Computed values

compound, space group, theory, result
C4H2N5O6Rb, Pc, r2SCAN+rVV10 and r2SCAN, stiffness coefficient c44 7.9 GPa; stiffness coefficient c55 10.3 GPa; stiffness coefficient c66 20.9 GPa; stiffness coefficient c15 4.3 GPa; stiffness coefficient c25 3.3 GPa; stiffness coefficient c35 8.8 GPa
spinel CuFeCr4S8, -, r2SCAN+U and HSE06, stiffness coefficient c11 144 GPa; stiffness coefficient c12 69.2 GPa; stiffness coefficient c44 48.4 GPa
Pr4O4Se3, Amm2, r²SCAN, stiffness coefficient c11 160 GPa; stiffness coefficient c12 48.8 GPa; stiffness coefficient c13 48.8 GPa; stiffness coefficient c22 179 GPa; stiffness coefficient c23 60.3 GPa; stiffness coefficient c33 125 GPa
SrNiC2, Amm2, r²SCAN, stiffness coefficient c11 152 GPa; stiffness coefficient c12 46.0 GPa; stiffness coefficient c13 52.9 GPa; stiffness coefficient c22 272 GPa; stiffness coefficient c23 78.6 GPa; stiffness coefficient c33 229 GPa
BaSrCaSeO6, F-43m, r²SCAN, stiffness coefficient c11 247 GPa; stiffness coefficient c12 67.3 GPa; stiffness coefficient c44 60.2 GPa
ordered Cd0.5Zn0.5S, Pmn21, r²SCAN, stiffness coefficient c44 21.6 GPa; stiffness coefficient c55 20.4 GPa; stiffness coefficient c66 23.2 GPa
TbNi(SO4)(OH)3, P212121, r2SCAN+U and HSE06, stiffness coefficient c44 37.0 GPa; stiffness coefficient c55 29.2 GPa; stiffness coefficient c66 50.1 GPa
CaYO2(O2), Cm, r2SCAN and HSE06, stiffness coefficient c46 10.1 GPa